DFT results

Sn2HfSiO6 [R3] / SCAN / calculated smallest direct gap 3.567 eV